Simulation summary

Q: What does HSE06 give for interstitial N in wurtzite AlN [P63mc] (charge +2, spin 1/2, about C1 symmetry, nucleus: N with 1 N at 1.19 Å and 1 Al at 1.93 Å, part of the defect and with the most spin)?
A: The ¹⁴N HFC principal value A_ii (lowest in magnitude) is -10.3 MHz, the principal component of A(¹⁴N) with the second-largest magnitude is -13.1 MHz, the largest-magnitude principal component of the nitrogen-14 hyperfine interaction is 85.5 MHz and the core-polarization contribution to the ¹⁴N isotropic hyperfine coupling constant is -32.8 MHz.

Q: What does HSE06 give for the N_i-N_i complex in monoclinic hafnium(IV) oxide (charge +1, spin 1/2, about C1 symmetry, nucleus: N with 1 N at 1.31 Å, 1 O at 1.38 Å and 3 Hf at 2.12 to 2.87 Å, part of the defect and with the most spin) (remark: this charge is never the stable one)?
A: The ¹⁴N HFC principal value A_ii (lowest in magnitude) is 41.2 MHz, the principal component of A(¹⁴N) with the second-largest magnitude is 42.7 MHz, the largest-magnitude principal component of the nitrogen-14 hyperfine interaction is 111 MHz and the core-polarization contribution to the ¹⁴N isotropic hyperfine coupling constant is -21.0 MHz.

Q: What does HSE06 give for N on Si's site in beta-Si3N4 [P63/m] (charge 0, spin 1/2, about C1 symmetry, nucleus: N with 3 N at 1.41 to 1.44 Å, part of the defect and with the most spin)?
A: The ¹⁴N HFC principal value A_ii (lowest in magnitude) is 87.5 MHz, the principal component of A(¹⁴N) with the second-largest magnitude is 88.0 MHz, the largest-magnitude principal component of the nitrogen-14 hyperfine interaction is 176 MHz and the core-polarization contribution to the ¹⁴N isotropic hyperfine coupling constant is -28.9 MHz.

Q: What does HSE06 give for Fe on Ga's site next to a vacancy of Ga in wurtzite GaN [P63mc] (charge -3, spin 5/2, about C1 symmetry, nucleus: N with 1 Fe at 1.83 Å and 2 Ga at 1.85 to 1.86 Å, 1.83 Å from the atom with the most spin)?
A: The ¹⁴N HFC principal value A_ii (lowest in magnitude) is 4.22 MHz, the principal component of A(¹⁴N) with the second-largest magnitude is 6.76 MHz, the largest-magnitude principal component of the nitrogen-14 hyperfine interaction is 9.75 MHz and the core-polarization contribution to the ¹⁴N isotropic hyperfine coupling constant is -3.36 MHz.

Q: What does HSE06 give for O_N in h-boron nitride [P63/mmc] (at the measured lattice, charge 0, spin 1/2, about Cs symmetry, nucleus: N with 3 B at 1.44 to 1.45 Å, 3.9 Å from the atom with the most spin, mean of 2 alike)?
A: The ¹⁴N HFC principal value A_ii (lowest in magnitude) is 1.42 MHz, the principal component of A(¹⁴N) with the second-largest magnitude is 1.46 MHz, the largest-magnitude principal component of the nitrogen-14 hyperfine interaction is 2.12 MHz and the core-polarization contribution to the ¹⁴N isotropic hyperfine coupling constant is -0.09 MHz.

Q: What does HSE06 give for N_i in 4H-carborundum [P63mc] (4H polytype, charge 0, spin 1/2, about Cs symmetry, nucleus: N with 1 C at 1.37 Å and 2 Si at 1.69 to 1.71 Å, part of the defect, 1.37 Å from the atom with the most spin)?
A: The ¹⁴N HFC principal value A_ii (lowest in magnitude) is -6.46 MHz, the principal component of A(¹⁴N) with the second-largest magnitude is -6.64 MHz, the largest-magnitude principal component of the nitrogen-14 hyperfine interaction is 6.79 MHz and the core-polarization contribution to the ¹⁴N isotropic hyperfine coupling constant is -3.48 MHz.

Q: What does HSE06 give for N_O in C-type yttrium sesquioxide (charge 0, spin 1/2, about C1 symmetry, nucleus: N with 4 Y at 2.29 to 2.42 Å, part of the defect and with the most spin)?
A: The ¹⁴N HFC principal value A_ii (lowest in magnitude) is -23.3 MHz, the principal component of A(¹⁴N) with the second-largest magnitude is -24.0 MHz, the largest-magnitude principal component of the nitrogen-14 hyperfine interaction is 84.0 MHz and the core-polarization contribution to the ¹⁴N isotropic hyperfine coupling constant is -36.6 MHz.

Task: estimate the HSE06 result for N on O's site next to interstitial H in Si2N2O [Cmc21] (charge +1, spin 1/2, about Cs symmetry, nucleus: N with 1 H at 1.03 Å and 2 Si at 1.78 Å, part of the defect and with the most spin).
Answer: ¹⁴N HFC principal value A_ii (lowest in magnitude) -9.04 MHz, principal component of A(¹⁴N) with the second-largest magnitude -9.28 MHz, largest-magnitude principal component of the nitrogen-14 hyperfine interaction 88.2 MHz and core-polarization contribution to the ¹⁴N isotropic hyperfine coupling constant -32.5 MHz

Task: estimate the HSE06 result for the N_O-Cu_Zn complex in wurtzite zinc monoxide (charge 0, spin 1, about C1 symmetry, nucleus: N with 1 Cu at 1.82 Å and 3 Zn at 1.96 to 2.06 Å, part of the defect, 1.82 Å from the atom with the most spin).
Answer: ¹⁴N HFC principal value A_ii (lowest in magnitude) 0.57 MHz, principal component of A(¹⁴N) with the second-largest magnitude 17.7 MHz, largest-magnitude principal component of the nitrogen-14 hyperfine interaction 40.9 MHz and core-polarization contribution to the ¹⁴N isotropic hyperfine coupling constant -19.2 MHz

Q: What does HSE06 give for F on O's site next to N on O's site in bixbyite In2O3 [Ia-3] (charge +1, spin 1/2, about C1 symmetry, nucleus: N with 4 In at 2.11 to 2.54 Å, part of the defect and with the most spin)?
A: The ¹⁴N HFC principal value A_ii (lowest in magnitude) is -13.3 MHz, the principal component of A(¹⁴N) with the second-largest magnitude is -13.5 MHz, the largest-magnitude principal component of the nitrogen-14 hyperfine interaction is 98.4 MHz and the core-polarization contribution to the ¹⁴N isotropic hyperfine coupling constant is -38.8 MHz.

Q: What does HSE06 give for N_C in cubic diamond (carbon) (charge 0, spin 1/2, about C3v symmetry, nucleus: N with 3 C at 1.47 Å, part of the defect, 2.04 Å from the atom with the most spin)?
A: The ¹⁴N HFC principal value A_ii (lowest in magnitude) is 71.4 MHz, the principal component of A(¹⁴N) with the second-largest magnitude is 71.4 MHz, the largest-magnitude principal component of the nitrogen-14 hyperfine interaction is 104 MHz and the core-polarization contribution to the ¹⁴N isotropic hyperfine coupling constant is -9.92 MHz.

Task: estimate the HSE06 result for N on O's site in InGaZnO4 [P2/m] (Ga and Zn ordered in rows, charge 0, spin 1/2, on the O site with 2 Ga and 2 Zn at a mean 2.03 Å, about Cs symmetry, nucleus: N with 2 Ga at 1.92 Å and 1 Zn at 1.98 Å, part of the defect and with the most spin).
Answer: ¹⁴N HFC principal value A_ii (lowest in magnitude) -7.99 MHz, principal component of A(¹⁴N) with the second-largest magnitude -8.01 MHz, largest-magnitude principal component of the nitrogen-14 hyperfine interaction 109 MHz and core-polarization contribution to the ¹⁴N isotropic hyperfine coupling constant -40.0 MHz

Task: estimate the HSE06 result for the H_i-N_O complex in hafnon (hafnium(IV) silicate) (charge +1, spin 1/2, about C1 symmetry, nucleus: N with 1 H at 1.03 Å, 1 Si at 1.75 Å and 2 Hf at 2.23 to 2.69 Å, part of the defect and with the most spin) (remark: this charge is never the stable one).
Answer: ¹⁴N HFC principal value A_ii (lowest in magnitude) -12.7 MHz, principal component of A(¹⁴N) with the second-largest magnitude -12.8 MHz, largest-magnitude principal component of the nitrogen-14 hyperfine interaction 101 MHz and core-polarization contribution to the ¹⁴N isotropic hyperfine coupling constant -37.6 MHz